Within HSE, a regular Zn-O bond near the interface of amorphous Al2O3 on ZnO(11-20) (0.1 Å into the ZnO from interface 1, total charge 0, reaction: Zn-O + H2 → Zn-H + H-O) (remark: one path at one site in one model; not checked against measurements) is found to have an energy of the transition state relative to the neutral site alone and H2 in the gas of 2.52 eV and an energy of the final state relative to the neutral site alone and H2 in the gas of 2.10 eV. intact Al–O bond near the amorphous Al2O3/amorphous SiO2 interface (0.1 Å into the amorphous Al2O3 from interface 2, total charge 0, reaction: Al-O + H2 → Al-H + H-O) was studied in HISS (remark: one path at one site in one model; the bonds that change differ from those named; more than one step, with one saddle converged; not checked against measurements), where its energy of the transition state relative to the neutral site alone and H2 in the gas equals 2.61 eV. an O vacancy near the interface of monoclinic-phase HfO2(001) on an amorphous SiO2 layer (0.8 Å into the monoclinic HfO2 from interface 2, total charge 0, reaction: among the atoms of the O vacancy + H2, a step that forms Hf-H) was studied in HISS (remark: one path at one site in one model; a more direct path may be much lower; a doubtful saddle; no saddle lies above both ends; not checked against measurements), where its energy of the transition state relative to the neutral site alone and H2 in the gas equals -0.50 eV. Within r2SCAN+rVV10, an O vacancy near the interface of SiO2 on polar Al0.25Ga0.75N surfaces (5.9 Å into the amorphous SiO2 from interface 1, the metal face, (0001), of Al0.25Ga0.75N against SiO2, total charge 0, reaction: among the atoms of Si-Si + H2, a step that breaks H-H and forms Si-H and Si-H) (remark: one path at one site in one model; a more direct path may be much lower; may include a change elsewhere in the stack; not checked against measurements) is found to have an energy of the transition state relative to the neutral site alone and H2 in the gas of 1.65 eV.